Calculated properties

crystal & case & theory & remark & result \\
\hline
the reaction H2O2* → 2 OH* on Rh(111) precovered with 9.9 CO per nm² & 1.01 nm² cell & harmonic transition-state theory on RPBE//rev-vdW-DF2 & - & log10 of the backward rate constant in s⁻¹ (300 °C, per site at unit coverages) -6.4 \\
a-SiO2 surface at a coverage of 4.1 OH/nm² & band of the Si-O stretch of OH bonded to Si (the lower in wavenumber of 2 such; 2 modes per cell) at the reacting site after the step O-H* + SiMe3(OMe) → O-SiMe2(OMe)* + CH4, simulation cell of 1.5 nm² & r2SCAN+rVV10 & such values missed their lab check in r2SCAN+rVV10; one small patch, and a learned potential made the glass; the product may have lower forms & harmonic wavenumber (intensity-weighted mean) 956 cm-1; harmonic wavenumber with D in place of H 958 cm-1 \\